Calculated properties

formula; symmetry; functional; net magnetic moment μ [Bohr magnetons per atom]
cubic Li2ZnNi3O8; #198; r2SCAN; 0.00
tetragonal Ti2Mo2Ru; #139; r2SCAN; 0.00